First-principles data

NbTi2Mo2S10 (Cm), sheet, 1 layer by r²SCAN+D3(BJ)-ATM -> density of states within about 0.2 eV of the Fermi energy 0.490 states/eV per atom
ordered Hf0.5Zr0.5V2 (F-43m), Ti substitutional on Hf, substituted fraction x = 1/4 by DFT-r2SCAN -> density of states within about 0.4 eV of the Fermi energy 1.925 states/eV per atom